First-principles data

Crystal	Space group	System	Method	Remark	Result	expt.
monoclinic As2Sb2SeTe5	Pm	-	HSE	doubtful: the step to a band edge, which was taken from another method's bands, may not hold here	calculated smallest direct gap 0.366 eV	-
rhombohedral NaBiO2	R-3m	(10-10) plane strained biaxially by +4.5%	SevenNet-0+D3(BJ) (machine-learned potential)	-	energy relative to the unstrained cell 21.03 meV/atom; mean in-plane stress, positive in tension 4.703 GPa	-
monoclinic HfTaMoSi6	P2	-	GGA-PBEsol	-	mean distance from the Mo site to its 10 nearest neighbours 2.684 Å	-
monoclinic YTaO4	C2/m	-	AM05	-	calculated band gap 3.73 eV	YTaO4 (phase not stated): optical gap = 5.2 eV (luminescence excitation spectrum)